Calculated properties

| Compound | Symmetry | Case | Theory | Theoretical energy gap between occupied and unoccupied states [eV] |
|---|---|---|---|---|
| MoSSe | No. 156 | bromine incorporated on the selenium sublattice (Br_{Se}) (site 3 of 4), 25% Br doping | r2SCAN+rVV10 | 0.000 |